Compound	System	Functional	Remark	Result
α-cristobalite SiO₂(101) with mixed OSiMe3/OH termination (2.4 and 2.4 nm⁻², respectively)	etch step (*O)Si(CH3)3 + HF(g) + H2O(g) → (*O)SiF(CH3)2 + CH4(g) + H2O(g) (HF replacing CH3, with H2O as the proton's relay), 1.63 nm² cell	transition-state theory on RPBE//r2SCAN+rVV10	r2SCAN+rVV10 missed its lab check on barriers; a higher saddle may lie on the way	log10 of the unimolecular rate constant in s⁻¹ at 25 °C, adsorbed state to transition state -30.4; log10 of the unimolecular rate constant in s⁻¹ at 250 °C, adsorbed state to transition state -12.2; log10 of the unimolecular rate constant in s⁻¹ at 600 °C, adsorbed state to transition state -2.5
Si(110):H (1 H per top Si)	etch step (*Si)Si(OH)3 + H2O(g) + H2O(g) → *SiH + H2O(g) + Si(OH)4(g) (H2O breaking the last Si-Si back bond, with a second H2O as the proton's relay; once the site has reacted with 2 H2O), 1.25 nm² cell	transition-state theory on HSE06-D3(BJ)//r2SCAN+rVV10	r2SCAN+rVV10 missed its lab check on barriers; a lower path may exist; in some methods the barrier is that of a needless saddle; the relay never takes the proton	common logarithm of the rate coefficient in s⁻¹ for crossing the barrier from the adsorbed state at 25 °C -10.3; common logarithm of the rate coefficient in s⁻¹ for crossing the barrier from the adsorbed state at 250 °C -0.8; common logarithm of the rate coefficient in s⁻¹ for crossing the barrier from the adsorbed state at 600 °C 4.3
β-Si₃N₄(0001) with respective NH₂ and NH surface densities of 6.0 and 6.0 nm⁻²	reaction N-Zr(C5H5)(NH2)2* + NH3 → N-Zr(NH2)3* + CpH (co-reactant's ligand exchange; following N-H* + ZrCp(NMe2)3 → N-Zr(C5H5)(NMe2)2* + HNMe2 and then N-Zr(C5H5)(NMe2)2* + NH3 → N-Zr(C5H5)(NH2)(NMe2)* + HNMe2 and then N-Zr(C5H5)(NH2)(NMe2)* + NH3 → N-Zr(C5H5)(NH2)2* + HNMe2; the grafted Zr is bonded to one NH of the surface), 1.50 nm² cell	transition-state theory on r2SCAN+rVV10	this method missed its lab check on barriers; a higher saddle may lie on the way	common logarithm of the rate coefficient in s⁻¹ for reaction from the adsorbed state at T = 300 °C -2.4; common logarithm of the rate coefficient in s⁻¹ for reaction from the adsorbed state at T = 400 °C 0.1